LDA gives Pt substituting for Pd in YPd2Si2 (I4/mmm) (25% Pt) an electronic DOS in a window of about ±0.4 eV centered on the Fermi energy of 0.510 states/eV per atom.
r2SCAN+D3(BJ) predicts that the (100) facet of Cs4RuO4 (I4/m) (film thickness 17.0 Å) (remark: not the ground state; doubtful: it includes the strain energy of another functional's geometry) has a surface energy σ of 0.47 J m⁻².
rev-vdW-DF2 gives the (100) facet of Ti2ZnSn (I4/mmm) (film thickness 4.0 Å) (remark: doubtful: it includes the strain energy of another functional's geometry) a surface energy σ of 1.49 J m⁻².
HSE06 predicts that the neutral Co_Al defect (next to 4 Co and 4 Ta) in TiTaCo2Al4 (P4mm) (32-atom simulation cell) has an electronic DOS in a window of about ±0.4 eV centered on the Fermi energy of 0.365 states/eV per atom, a spin polarization around the Fermi energy of -4.99 %, a net spin magnetic moment per cell of 14.93 μ_B and a largest local magnetic moment (spin contribution) of 2.151 μ_B.
r2SCAN predicts that the (010) facet of Au6In2Sn (C2/m) (film thickness 8.0 Å) (remark: doubtful) has an electronic DOS in a window of about ±0.2 eV centered on the Fermi energy of 0.307 states/eV per atom.
PBEsol gives the neutral V_Mg defect in Mg2NiGa8 (P4/mmm) (33-atom simulation cell) an electronic DOS in a window of about ±0.4 eV centered on the Fermi energy of 0.366 states/eV per atom.
mBEEF predicts that Heusler TiFe2Sn (Fm-3m) has a theoretical band gap of 0.74 eV.
PBEsol+SOC predicts that BiCrF6 (R-3) has a largest local magnetic moment (spin contribution) of 2.781 μ_B and a maximum absolute site-resolved orbital moment m_orb of 0.058 μ_B.
HSE06 predicts that the Ga_Al defect (8-fold site) in Sc3Co2Al4 (P-6) (1/12 substitution) (remark: doubtful: the cell isn't fully relaxed) has an electronic DOS in a window of about ±0.4 eV centered on the Fermi energy of 0.261 states/eV per atom, a spin polarization around the Fermi energy of -0.75 %, a net spin magnetic moment per cell of 3.632 μ_B and a largest local magnetic moment (spin contribution) of 1.607 μ_B.
PBEsol gives the (11-20) surface of HfTaCN (R-3m) (6.3 Å film) a WF of 3.78 eV.
r2SCAN+SOC predicts that the (11-20) facet of Nb3TiC2Ge2 (P3m1) (film thickness 4.7 Å) has an electronic DOS in a window of about ±0.2 eV centered on the Fermi energy of 0.401 states/eV per atom.
PBEsol+DMFT predicts that Pt substituting for Pd in TiPdTe4 (P-3m1) (1 in 4) has a highest long-lived on-site d-electron moment in the paramagnetic (PM) phase of 0.249 μ_B and a largest instantaneous d-electron local moment of 1.565 μ_B.